{"compound": "I atom loss from gaseous SiCl2I2 to form SiCl2I", "method": "PBE0-D3(BJ)//ωB97X-D3(BJ)", "remark": "not checked against measurements", "bond dissociation energy (BDE) at 0 K [eV]": 2.95}
{"compound": "polar orthorhombic (Pca21) Hf0.5Zr0.5O2 with C on 6.25% of the cation sites", "system": "stress-free, one quasi-random Hf15Zr15C2O64 cell", "method": "r2SCAN+rVV10", "mean Z* of C [e]": 2.55, "mean Z* of Hf [e]": 5.22, "mean Z* of Zr [e]": 5.27, "mean Z* of O [e]": -2.54}
{"compound": "aqueous cleavage of the Si-O bond of Si(OH)2-O in the ring Si(OH)2O(SiH2O)4 (a cluster model of SiO2) by water (helped by H3PO4)", "system": "3 further explicit waters, etchant at 1 mol/L, associative path", "method": "B3LYP-D4/C-PCM", "remark": "this method missed its lab check", "rise in G at 25 °C evaluated between the same two points as the ωB97M-V barrier [kJ mol⁻¹]": 81.1}
{"compound": "a-Ga-Zn-O (cation ratio Ga:Zn = 1:2)", "system": "Zn atom (bonded to 4 O; 3.20 Å from the defect) at an O vacancy holding one H (charge +1; as H on metal; the missing O was bonded to 4 Zn; nearest metals Zn at 1.8 Å, Zn at 2.0 Å, Zn at 2.5 Å, Zn at 3.0 Å and Ga at 3.0 Å)", "method": "DFT (r2SCAN)", "remark": "such values missed their lab check; a learned potential made the glass", "⁶⁷Zn quadrupolar coupling constant C_Q [MHz]": 25.1, "EFG asymmetry parameter η": 0.80}